With r2SCAN meta-GGA, we obtain for interstitial H (charge -1) in low-density a-InGaZnO₄ (ρ = 5.24 g/cm³) (remark: not checked against measurements; a learned potential made the glass; without the cell's charged background, about 0.2 eV higher per unit of positive charge; with the core hole its sign may differ; some sites aren't minima in HSE06; some sites include a lasting rearrangement of the glass; most sites probably have a lower form) an initial-state O 1s binding energy shift (averaged over O atoms within 4 Å of the defect, relative to the same atoms in the defect-free structure, mean of 32 sites) of -0.11 eV, an initial-state O 1s binding energy shift (averaged over O atoms within 4 Å of the defect, relative to the same atoms in the defect-free structure, minimum of 32 sites) of -0.27 eV and an initial-state O 1s core-level shift (CLS) in binding energy, averaged over O within a 4 Å radius of the defect versus the same atoms in the pristine host, highest among 32 defect sites of 0.21 eV.